Computed values

r2SCAN+rVV10 predicts that AlNi$_5$ [P$\bar{6}$2m] has a D(E) averaged from about 0.2 eV below to about 0.2 eV above E$_F$ of 1.088 states/eV per atom, a spin polarization near the Fermi level of -58.18 % and a maximum site-projected spin moment of 0.518 μB. PET-MAD-S 1.6 (machine-learned potential) predicts that Ca4CuSe5 [Immm] has a mean atomic volume of 24.5 Å³ per atom. SOGGA predicts that substitutional tellurium on the arsenic site (Te$_{As}$) (site 2 of 3) in Al$_2$Ga$_5$PAs$_6$ [I$\bar{4}$m2] (1 out of 12) has a theoretical largest E$_g$ near the Fermi energy of 0.639 eV and a theoretical highest occupied to lowest unoccupied eigenvalue gap of 0.000 eV. SevenNet-l3i5 (machine-learned potential) gives neutral iron on the platinum site (Fe$_{Pt}$) in PtFe$_3$ [Pm$\bar{3}$n] (32-atom simulation cell, Fe-rich chemical potentials) an E$_f$ of 0.80 eV. PBEsol predicts that AlNi$_2$P (001) [P2$_1$/c] (7.8-Å-thick slab) has a D(E) averaged from about 0.2 eV below to about 0.2 eV above E$_F$ of 0.602 states/eV per atom. PBEsol gives Ta6Ru5Rh [C2/m] a formation energy from the elements of -0.37 eV per atom. HISS predicts that ordered In$_{0.8}$Ga$_{0.2}$As [I$\bar{4}$] has a conduction-band effective mass of 0.04 mₑ. PBEsol predicts that Hg$_4$Mg$_2$Se$_5$S [P1] has a formation energy from the elements of -0.54 eV per atom.